Computed values

Crystal & Symmetry & System & Theory & Remark & ¹³⁹La isotropic hyperfine coupling constant [MHz] & Anisotropic ¹³⁹La hyperfine coupling constant b (A∥ = a + 2b) [MHz] \\
\hline
hexagonal La2O3 & P-3m1 & Si on La's site next to Sr on La's site, charge +1, spin 1/2, about C1 symmetry, nucleus: La with 7 O at 2.34 to 2.77 Å, 2.77 Å from the atom with the most spin & PBEsol on HSE06 geometries & a lower, rearranged state exists; the isotropic part lacks core polarization & -10.6 & -0.76 \\